Simulation summary

With hybrid DFT (HSE06), we obtain for a 2D sheet of Ga₆Te₂SeS₃ (remark: doubtful: the run may have ended in a false, metastable or unconverged electronic or spin state) a CBM depth below vacuum of 3.65 eV. Calculations on a neutral N vacancy (site 1 of 4) in InGa3N4 in P3m1 (32-atom cell) with DFT (PBEsol) (remark: doubtful) yield a total spin moment per cell of 0.132 Bohr magnetons and a largest on-site spin moment of 0.014 Bohr magnetons. Calculations on Ba2Si3Ge in Imm2 with DFT (PBE) yield an electronic density of states near the Fermi level (within about 0.2 eV) of 0.303 states/eV per atom. Calculations on a substitutional P atom in a sheet of C (carbon) (1 in 32) with DFT (r2SCAN) yield a cell length a of 2.471 Å, a geometric thickness (center to center of the outermost atoms) of 1.250 Å, a doped-site bond distance d_avg, averaged over the 3 nearest neighbours of 1.746 Å and a ΔA_atom/A_atom of 1.083 %. With DFT (PBEsol), we obtain for ordered Ti₂Ta₀.₅Nb₀.₅Ru₃ in Amm2 (remark: doubtful) an electronic density of states near the Fermi level (within about 0.4 eV) of 0.596 states/eV per atom. With DFT (r2SCAN), we obtain for the α-niobium subcarbide (100) surface in Pnma (16.3 Å film) a surface energy per unit area of 3.28 J m-2. Calculations on Ge₆Si in Cm with GFN1-xTB (tight binding) yield a calculated HOMO-LUMO gap of 0.143 eV. Calculations on a 2D sheet of Bi₅SbTe₉ with DFT (PBEsol) yield an IP of 5.25 eV. With DFT (PBEsol), we obtain for a neutral Sb-site vacancy in cubic lithium antimonide (64-atom cell) (remark: doubtful) a total spin moment per cell of 0.244 Bohr magnetons and a largest on-site spin moment of 0.001 Bohr magnetons. Calculations on Hf₂NbTaTiC₅ in Imm2 with SCAN (remark: doubtful: it includes the strain energy of another functional's geometry) yield a formation enthalpy of -0.92 eV per atom. With PBE+D4, we obtain for the Cu3Au-type AuAg₃ (111) surface (4.8 Å film) (remark: doubtful: it includes the strain energy of another functional's geometry) a surface energy per unit area of 1.27 J m-2. Calculations on ZrTaC₂ in P4/mmm with DFT (PBE) yield a highest zone-center phonon frequency of the computed cell of 625.0 cm⁻¹. Calculations on yttrium orthoaluminate perovskite with revPBE (remark: doubtful: it includes the strain energy of another functional's geometry) yield a formation enthalpy of -3.14 eV per atom. When YAlO3 (Pnma) is measured, the formation enthalpy is -3.7589 eV/atom (perovskite, 298 K). Calculations on a neutral Al-site vacancy (4-fold site) in RuCuAl₄ in R3̄m (24-atom cell, from the pure elements) with PET-MAD-S 1.6 (machine-learned potential) yield a defect formation enthalpy ΔH_f of 2.47 eV. With DFT (PBEsol), we obtain for a Nb-for-Ti substitution (site 1 of 2) in ordered Hf₀.₂₅Ti₀.₇₅O₂ in C222 (1 in 9) a cell length a of 5.432 Å, a unit cell dimension b of 9.837 Å, a length of lattice vector c of 5.438 Å, a doped-site bond distance d_avg, averaged over the 6 nearest neighbours of 1.974 Å and a ΔV/V (per-atom volumes) of 1.174 %. With PBEsol+D3(BJ), we obtain for a slab model of the (101̄0) surface of InGaAlAs₃ (about 7 Å thick (on the ordered crystal's own axes)) an IP of 4.93 eV. With DFT (PBE), we obtain for the CoNi₂Si₆ (100) surface in I4/mmm (3.8 Å film) a workfunction of 4.51 eV. Calculations on a (001)-oriented surface of AlTaO₄ (aluminium tantalate) in P2/c (4.9 Å film) with DFT (r2SCAN) yield a mean nearest-neighbour distance of 1.830 Å, a slab thickness between the outermost nuclei of 4.032 Å and a shortest interatomic distance of 1.811 Å. Calculations on a neutral Cu interstitial in TaMoS2Se2 in P-6m2 (24-atom cell) with r2SCAN+D3(BJ)-ATM yield an electronic density of states near the Fermi level (within about 0.4 eV) of 0.223 states/eV per atom. With r2SCAN+rVV10+SOC, we obtain for a (10-10) film of AuSn (about 12 Å thick, with Cd for the outermost Sn) a workfunction of 4.13 eV. With DFT (PBE), we obtain for the (001) surface of C54 TiSi2 in Fddd (10.6 Å film) (remark: doubtful: it includes the strain energy of another functional's geometry) a surface energy per unit area of 1.88 J m-2. With DFT (PBEsol), we obtain for a neutral native Ba interstitial in Ba₇Ga₄As₉ in Pmmn (40-atom cell, from the pure elements) (remark: doubtful) a defect formation enthalpy ΔH_f of 1.12 eV. Calculations on γ-Ca₃P₂O₈ with DFT (PBE) yield a formation enthalpy of -2.82 eV per atom. Experimentally, Ca3P2O8 (phase not stated) has a formation enthalpy of -989 kcal/mol (298 K). With PBE0@PBE, we obtain for wurtzite cadmium(II) sulfide a calculated band gap E_g of 2.71 eV. Measurements on it find a band gap of 2.42 eV (wurtzite, at Γ).